Simulation summary

* V5Al4 (I4/mmm, no. 139): r2SCAN net magnetic moment 0.00 μB per atom
* pyrochlore La2Ti2O7 (Fd-3m, no. 227): HSE06 net magnetic moment 0.00 μB per atom